DFT results

An O atom (bonded to 4 Ga; 2.93 Å from the defect) at an O vacancy (charge 0; the missing O was bonded to 3 Ga; nearest metals Ga at 1.2 Å, Ga at 1.7 Å, Ga at 2.6 Å, Ga at 3.1 Å and Ga at 3.1 Å) in amorphous Ga-Zn mixed oxide with a molar Ga-to-Zn ratio of 5:1 was studied in r2SCAN (remark: such values missed their lab check; a learned potential made the glass; includes a lasting rearrangement of the glass), where its C_Q (e²qQ/h) of ¹⁷O equals 2.48 MHz and its quadrupolar asymmetry equals 0.86.
An O atom (bonded to 3 In at 2.07 to 2.12 Å) in amorphous In-Ga mixed oxide with a molar In-to-Ga ratio of 2:1 (quenched sample no. 7, free of defects) was studied in LAK on r2SCAN geometries (remark: such values missed their lab check; a learned potential made the glass; the sign means little, as η is near 1), where its C_Q (e²qQ/h) of ¹⁷O equals -3.39 MHz.
An O atom (bonded to 4 In; 2.95 Å from the defect) at interstitial H (charge +1; as a hydroxyl; nearest metals In at 2.6 Å, In at 2.7 Å, In at 2.7 Å, Zn at 2.9 Å and Ga at 2.9 Å) in amorphous InGaZnO_x (In/Ga/Zn molar ratio 5/1/6) was studied in r2SCAN (remark: such values missed their lab check; a learned potential made the glass; includes a lasting rearrangement of the glass), where its C_Q (e²qQ/h) of ¹⁷O equals 3.56 MHz and its quadrupolar asymmetry equals 0.62.
Within HSE06 on r2SCAN geometries, an O atom (bonded to 1 Ga and 2 Zn; 2.79 Å from the defect) at an O vacancy holding one H (charge +1; as H on metal; the missing O was bonded to 2 Ga and 2 Zn; nearest metals Ga at 1.7 Å, Ga at 2.2 Å, Zn at 2.5 Å, Zn at 2.5 Å and Zn at 2.9 Å) in amorphous Ga-Zn oxide (Ga:Zn = 2:1) (remark: such values missed their lab check; a learned potential made the glass) is found to have a C_Q (e²qQ/h) of ¹⁷O of 5.43 MHz.
An O atom (bonded to 1 In, 1 Ga and 1 Zn; to 2 In and 1 Ga without the defect; 3.21 Å from the defect) at interstitial H (charge -1; as a hydroxyl; nearest metals Zn at 2.4 Å, In at 2.7 Å, In at 2.8 Å, In at 2.8 Å and Ga at 3.4 Å) in amorphous InGaZnO_x (In/Ga/Zn molar ratio 4/2/3) was studied in HSE06 on r2SCAN geometries (remark: such values missed their lab check; a learned potential made the glass; it may ionize in a larger cell; metals trap two of the electrons, and in HSE06 such forms are almost never as stable as charge +1; includes a lasting rearrangement of the glass; the sign means little, as η is near 1), where its C_Q (e²qQ/h) of ¹⁷O equals 4.22 MHz.
Within r2SCAN, an O atom (bonded to 4 In; 3.88 Å from the defect) at an O vacancy holding two H (charge 0; as two H on metals; the missing O was bonded to 3 In; nearest metals In at 1.8 Å, In at 2.2 Å, In at 2.3 Å, In at 3.1 Å and In at 3.3 Å) in amorphous In-Zn mixed oxide with a molar In-to-Zn ratio of 5:1 (remark: such values missed their lab check; a learned potential made the glass; includes a lasting rearrangement of the glass) is found to have a C_Q (e²qQ/h) of ¹⁷O of 2.51 MHz and a quadrupolar asymmetry of 0.67.
An O atom (bonded to 3 Ga; 3.99 Å from the defect) at an O vacancy (charge +2; the missing O was bonded to 3 Ga; nearest metals Ga at 1.9 Å, Ga at 2.1 Å, Ga at 2.4 Å, Ga at 3.5 Å and Ga at 3.5 Å) in amorphous Ga2O3 was studied in HSE06 on r2SCAN geometries (remark: such values missed their lab check; a learned potential made the glass), where its C_Q (e²qQ/h) of ¹⁷O equals 4.89 MHz.
An O atom (bonded to 3 In and 1 Zn at 2.06 to 2.27 Å) in amorphous InGaZnO_x (In/Ga/Zn molar ratio 3/2/1) (quenched sample no. 5, free of defects) was studied in LAK on r2SCAN geometries (remark: such values missed their lab check; a learned potential made the glass), where its C_Q (e²qQ/h) of ¹⁷O equals 2.87 MHz.
An O atom (bonded to 1 Ga and 2 Zn; to 1 Ga and 3 Zn without the defect; 1.96 Å from the defect) at interstitial H (charge +1; as a hydroxyl; nearest metals Ga at 2.4 Å, Ga at 2.5 Å, Ga at 2.6 Å, Zn at 2.9 Å and Zn at 3.1 Å) in amorphous Ga-Zn mixed oxide with a molar Ga-to-Zn ratio of 1:1 was studied in LAK on r2SCAN geometries (remark: such values missed their lab check; a learned potential made the glass; includes a lasting rearrangement of the glass), where its C_Q (e²qQ/h) of ¹⁷O equals -4.22 MHz.
Within LAK on r2SCAN geometries, an O atom (bonded to 2 In and 2 Zn; 3.50 Å from the defect) at interstitial H (charge +1; as a hydroxyl; nearest metals Zn at 2.5 Å, Zn at 2.6 Å, In at 2.8 Å, In at 2.8 Å and In at 3.2 Å) in amorphous InGaZnO_x (In/Ga/Zn molar ratio 2/1/2) (remark: such values missed their lab check; a learned potential made the glass; includes a lasting rearrangement of the glass) is found to have a C_Q (e²qQ/h) of ¹⁷O of 1.99 MHz.
Within LAK on r2SCAN geometries, an O atom (bonded to 2 Ga and 1 Zn; 2.42 Å from the defect) at interstitial H (charge -1; as a hydroxyl; nearest metals Zn at 2.3 Å, Zn at 2.4 Å, Ga at 2.6 Å, Zn at 2.8 Å and Ga at 3.1 Å) in amorphous InGaZnO_x (In/Ga/Zn molar ratio 1/2/1) (remark: such values missed their lab check; a learned potential made the glass; metals trap two of the electrons, and in HSE06 such forms are almost never as stable as charge +1) is found to have a C_Q (e²qQ/h) of ¹⁷O of 5.79 MHz.
An O atom (bonded to 4 Zn; 3.22 Å from the defect) at interstitial H (charge -1; as H on metal; nearest metals Zn at 1.7 Å, Zn at 1.7 Å, Zn at 2.6 Å, Zn at 2.7 Å and Zn at 2.9 Å) in amorphous In-Zn mixed oxide with a molar In-to-Zn ratio of 1:2 was studied in LAK on r2SCAN geometries (remark: such values missed their lab check; a learned potential made the glass; usually not the lowest form at this charge; includes a lasting rearrangement of the glass), where its C_Q (e²qQ/h) of ¹⁷O equals -1.82 MHz.
Within LAK on r2SCAN geometries, an O atom (bonded to 1 In and 2 Ga; 2.70 Å from the defect) at interstitial H (charge -1; as H on metal; nearest metals Ga at 1.8 Å, In at 1.9 Å, In at 3.0 Å, In at 3.6 Å and In at 3.7 Å) in amorphous In-Ga mixed oxide with a molar In-to-Ga ratio of 1:1 (remark: such values missed their lab check; a learned potential made the glass; usually not the lowest form at this charge; includes a lasting rearrangement of the glass) is found to have a C_Q (e²qQ/h) of ¹⁷O of -5.64 MHz.
Within r2SCAN with semicore states, an O atom (bonded to 1 In, 1 Ga and 2 Zn at 1.91 to 2.19 Å) in amorphous In-Ga-Zn oxide (In:Ga:Zn = 2:3:1) (defect-free, quenched sample 6) (remark: such values missed their lab check; a learned potential made the glass) is found to have a C_Q (e²qQ/h) of ¹⁷O of 2.21 MHz.
Within LAK on r2SCAN geometries, an O atom (of a hydroxyl; neighbours Ga at 2.05 Å (which has 6 O), In at 2.15 Å (6 O); H at 0.973 Å; 0.97 Å from the defect) at interstitial H (charge +1; as a hydroxyl; nearest metals Ga at 2.2 Å, In at 2.6 Å, In at 3.0 Å, Ga at 3.1 Å and In at 3.2 Å) in amorphous In-Ga mixed oxide with a molar In-to-Ga ratio of 3:1 (remark: such values missed their lab check; a learned potential made the glass; the sign means little, as η is near 1) is found to have a C_Q (e²qQ/h) of ¹⁷O of -6.07 MHz and a quadrupolar asymmetry of 0.92.
An O atom (bonded to 2 Ga and 1 Zn; 3.37 Å from the defect) at interstitial H (charge +1; as a hydroxyl; nearest metals Zn at 2.3 Å, Zn at 2.4 Å, Ga at 2.5 Å, Zn at 2.8 Å and Zn at 3.0 Å) in amorphous Ga-Zn mixed oxide with a molar Ga-to-Zn ratio of 1:2 was studied in r2SCAN (remark: such values missed their lab check; a learned potential made the glass), where its C_Q (e²qQ/h) of ¹⁷O equals 5.44 MHz and its quadrupolar asymmetry equals 0.51.
Within LAK on r2SCAN geometries, an O atom (bonded to 3 In and 1 Ga; 3.56 Å from the defect) at interstitial H (charge +1; as a hydroxyl; nearest metals Ga at 2.4 Å, In at 2.6 Å, Ga at 2.6 Å, In at 2.9 Å and In at 2.9 Å) in amorphous In-Ga-Zn oxide (In:Ga:Zn = 3:1:1) (remark: such values missed their lab check; a learned potential made the glass) is found to have a C_Q (e²qQ/h) of ¹⁷O of 3.61 MHz.
An O atom (bonded to 1 In and 2 Ga at 1.81 to 2.19 Å) in amorphous In-Ga-Zn oxide (In:Ga:Zn = 1:1:2) (defect-free, quenched sample 8) was studied in LAK on r2SCAN geometries (remark: such values missed their lab check; a learned potential made the glass), where its C_Q (e²qQ/h) of ¹⁷O equals 5.26 MHz.
Within LAK on r2SCAN geometries, an O atom (bonded to 2 In and 2 Zn; 2.79 Å from the defect) at an O vacancy holding two H (charge +2; as one H on metal and a hydroxyl; the missing O was bonded to 2 In and 2 Zn; nearest metals Zn at 1.8 Å, In at 2.4 Å, In at 2.4 Å, Zn at 2.8 Å and Zn at 3.6 Å) in amorphous In-Zn oxide (In:Zn = 1:5) (remark: such values missed their lab check; a learned potential made the glass) is found to have a C_Q (e²qQ/h) of ¹⁷O of -3.04 MHz.
Within HSE06 on r2SCAN geometries, an O atom (bonded to 1 In, 2 Ga and 1 Zn; 3.69 Å from the defect) at an O vacancy with one H 2.4 Å away (charge -1; as H on metal; the missing O was bonded to 1 Ga and 2 Zn; the metals nearest to the vacant site are Zn at 1.5 Å, Ga at 1.6 Å, Zn at 1.6 Å, Zn at 3.5 Å and Ga at 3.6 Å) in low-density amorphous InGaZnO4 (5.24 g/cm³) (remark: such values missed their lab check; a learned potential made the glass; metals trap two of the electrons, and in HSE06 such forms are almost never as stable as charge +1) is found to have a C_Q (e²qQ/h) of ¹⁷O of 4.03 MHz.
An O atom (bonded to 3 Ga at 1.84 to 1.88 Å) in amorphous InGaZnO_x (In/Ga/Zn molar ratio 1/4/1) (quenched sample no. 5, free of defects) was studied in r2SCAN with semicore states (remark: such values missed their lab check; a learned potential made the glass), where its C_Q (e²qQ/h) of ¹⁷O equals 5.43 MHz.
Within r2SCAN, an O atom (bonded to 3 In and 1 Zn; 3.82 Å from the defect) at an O vacancy (charge +2; the missing O was bonded to 3 In and 1 Zn; nearest metals In at 2.3 Å, In at 2.5 Å, In at 2.6 Å, In at 2.8 Å and Zn at 2.9 Å) in amorphous In-Zn mixed oxide with a molar In-to-Zn ratio of 2:1 (remark: such values missed their lab check; a learned potential made the glass; includes a lasting rearrangement of the glass) is found to have a C_Q (e²qQ/h) of ¹⁷O of 2.50 MHz and a quadrupolar asymmetry of 0.41.
An O atom (bonded to 3 Zn; to 4 Zn without the defect; 1.91 Å from the defect) at interstitial H (charge +1; as a hydroxyl; nearest metals Zn at 2.4 Å, Zn at 2.4 Å, Zn at 2.6 Å, In at 2.6 Å and In at 2.9 Å) in amorphous In-Zn mixed oxide with a molar In-to-Zn ratio of 1:3 was studied in LAK on r2SCAN geometries (remark: such values missed their lab check; a learned potential made the glass; the sign means little, as η is near 1), where its C_Q (e²qQ/h) of ¹⁷O equals 1.26 MHz.
Within HSE06 on r2SCAN geometries, an O atom (bonded to 1 In and 2 Ga; 3.34 Å from the defect) at an O vacancy (charge 0; the missing O was bonded to 1 In and 3 Ga; nearest metals Ga at 1.6 Å, Ga at 1.7 Å, Ga at 2.3 Å, In at 2.7 Å and Ga at 3.2 Å) in amorphous In-Ga mixed oxide with a molar In-to-Ga ratio of 1:2 (remark: such values missed their lab check; a learned potential made the glass) is found to have a C_Q (e²qQ/h) of ¹⁷O of 5.96 MHz.
An O atom (bonded to 1 In, 1 Ga and 1 Zn; 3.33 Å from the defect) at interstitial H (charge +1; as a hydroxyl; nearest metals Zn at 2.4 Å, Ga at 2.4 Å, Zn at 2.6 Å, In at 2.7 Å and Ga at 2.8 Å) in amorphous InGaZnO_x (In/Ga/Zn molar ratio 1/1/4) was studied in LAK on r2SCAN geometries (remark: such values missed their lab check; a learned potential made the glass; includes a lasting rearrangement of the glass), where its C_Q (e²qQ/h) of ¹⁷O equals 2.67 MHz.
An O atom (bonded to 3 Ga; 3.78 Å from the defect) at an O vacancy holding two H (charge +2; as one H on metal and a hydroxyl; the missing O was bonded to 3 Ga; nearest metals Ga at 1.9 Å, Ga at 2.2 Å, Ga at 2.3 Å, In at 3.5 Å and Ga at 3.7 Å) in amorphous In-Ga mixed oxide with a molar In-to-Ga ratio of 1:5 was studied in r2SCAN (remark: such values missed their lab check; a learned potential made the glass), where its C_Q (e²qQ/h) of ¹⁷O equals 6.06 MHz and its quadrupolar asymmetry equals 0.24.
Within LAK on r2SCAN geometries, an O atom (bonded to 1 Ga and 3 Zn at 1.94 to 2.10 Å) in amorphous InGaZnO_x (In/Ga/Zn molar ratio 1/3/6) (quenched sample no. 6, free of defects) (remark: such values missed their lab check; a learned potential made the glass) is found to have a C_Q (e²qQ/h) of ¹⁷O of 5.41 MHz.
Within HSE06 on r2SCAN geometries, an O atom (bonded to 3 In and 1 Zn; 2.65 Å from the defect) at an O vacancy (charge 0; the missing O was bonded to 2 In and 2 Zn; nearest metals Zn at 1.4 Å, In at 1.8 Å, Zn at 1.9 Å, In at 2.5 Å and In at 3.5 Å) in amorphous InGaZnO_x (In/Ga/Zn molar ratio 2/1/3) (remark: such values missed their lab check; a learned potential made the glass) is found to have a C_Q (e²qQ/h) of ¹⁷O of 1.09 MHz.
Within LAK on r2SCAN geometries, an O atom (bonded to 3 Zn; to 4 Zn without the defect; 3.80 Å from the defect) at an O vacancy (charge 0; the missing O was bonded to 4 Zn; nearest metals Zn at 1.5 Å, Zn at 1.8 Å, Zn at 1.9 Å, Zn at 2.5 Å and Zn at 3.3 Å) in amorphous Ga-Zn mixed oxide with a molar Ga-to-Zn ratio of 1:5 (remark: such values missed their lab check; a learned potential made the glass) is found to have a C_Q (e²qQ/h) of ¹⁷O of -1.76 MHz.